Calculated properties

crystal; symmetry; method; static dielectric constant
orthorhombic KCdScTe₃; Cmcm; r2SCAN meta-GGA; 21.1
monoclinic Sn₃S₂Br₂; C2/m; r²SCAN+rVV10; 38.8
hexagonal antiperovskite Ba₃SbN; -; r²SCAN+rVV10; 32.5
monoclinic NaHoTi₂O₆; Pm; r2SCAN meta-GGA; 96.0
Na3Li2IO6; C2/m; r2SCAN meta-GGA; 6.5
orthorhombic ScOCl; Pmmn; r²SCAN+rVV10; 8.8
monoclinic La₂InGaO₆; P2₁/c; r2SCAN meta-GGA; 24.1
KSr2NF2; P-3m1; r²SCAN+rVV10; 13.8
Hg2MoTe2O8; C2/c; HSE06 hybrid DFT; 12.3
CaB₂O₄-I; -; r2SCAN meta-GGA; 7.3
tetragonal CaPbTe₂; P4/mmm; r²SCAN+rVV10; 60.1
tetragonal Ba₂WO₅; P4mm; r2SCAN meta-GGA; 18.1